Calculated properties

a mean-field microkinetic model on rev-vdW-DF2 (worse than guessing on published processes) predicts that a three-pulse ALD cycle of NiCp2 then HI then H<sub>2</sub> depositing Ni thermally on Ni(111) (doses: 10 Pa for 2 s then 100 Pa for 10 s then 100 Pa for 10 s, with 5 s purges) (remark: this model missed its lab check; the model has no sink for the precursor's carbon, so any that stays limits growth; rests on which adsorbates are assumed to crowd each other; the precursor may go on decomposing, so the real window may end far lower; the film may be impure; by-products leave only because the model's crowding weakens their binding) has a lowest deposition temperature within the ALD window, scanned from 50 to 400 °C of 275 °C. a mean-field microkinetic model on RPBE//rev-vdW-DF2 (worse than guessing on published processes) predicts that thermal ALD of copper on Cu(111) with [CuCl]3 as the precursor, followed by CH<sub>3</sub>CH<sub>2</sub>I and then H<sub>2</sub> (doses: 10 Pa for 2 s then 100 Pa for 10 s then 100 Pa for 10 s, with 5 s purges) (remark: this model missed its lab check; growth may be false or begin too cold, as the functionals may put it too far downhill) has a lowest deposition temperature within the ALD window, scanned from 50 to 400 °C of 225 °C.